PET-OMAD-S (machine-learned potential) run on Nb₂CN in C2/m, no. 12 finished: heat of formation = -0.94 eV/atom
DFT (PBE) run on RuRhAl₂ in P4/mmm, no. 123 (remark: doubtful: it includes the strain energy of another functional's geometry) finished: heat of formation = -0.88 eV/atom
DFT (PBE) run on NiFe in Pm-3m, no. 221 (remark: doubtful: it includes the strain energy of another functional's geometry) finished: heat of formation = 0.10 eV/atom
DFT (PBEsol) run on Ru₃Co₆Ni₅ in P3m1, no. 156 finished: heat of formation = 0.10 eV/atom